Calculated properties

Zr2N2S [P63/mmc] was studied in DFT-LDA, where its electron effective mass equals 0.42 m₀.
Within r²SCAN, NiCO3 [R-3c] (+2% [11-20] uniaxial strain) (remark: doubtful) is found to have an electron effective mass of 4.40 m₀.
Within GGA-PBEsol, matlockite-type SrFBr [P4/nmm] (+5.4% shear strain between [001] and [110]) is found to have an electron effective mass of 0.51 m₀.
Within WC, cubic CsSnBr3 [Pm-3m] (-2% uniaxial strain along [110]) is found to have an electron effective mass of 0.12 m₀.
ZrGeO4 [R-3m] was studied in DFT-LDA, where its electron effective mass equals 0.85 m₀.
SnGeSe2 [Pmn21] (+0.8% biaxial strain in the (010) plane) was studied in WC, where its electron effective mass equals 0.29 m₀.
Within DFT-LDA, ordered In0.5Ga0.5P0.75As0.25 [Pmm2] (-1% [100] uniaxial strain) is found to have an electron effective mass of 0.05 m₀.
PbCaTi2O6 [Pmm2] was studied in GGA-PBEsol (remark: doubtful), where its electron effective mass equals 0.84 m₀.
K4ZnPAs [R3m] was studied in DFT-LDA, where its electron effective mass equals 0.25 m₀.
Within r²SCAN, SiPN3 [Amm2] is found to have an electron effective mass of 0.53 m₀.
Within GGA-PBEsol, BaSrHfSnO6 [Pmmm] (+0.8% uniaxial strain along [010]) is found to have an electron effective mass of 0.34 m₀.
A sheet of YCl3 was studied in GGA-PBEsol, where its electron effective mass equals 2.15 m₀.
Within GGA-PBE, CaSc2HfO6 [R32] is found to have an electron effective mass of 0.54 m₀.
In2BAl3N6 [Cm] was studied in GGA-PBEsol, where its electron effective mass equals 0.26 m₀.
Al3B5N8 [C2] was studied in optB88-vdW, where its electron effective mass equals 0.98 m₀.
Within GGA-PBE, In3BN4 [Cmc21] (remark: doubtful: the gap is so narrow that the bands may be inverted) is found to have an electron effective mass of 0.06 m₀.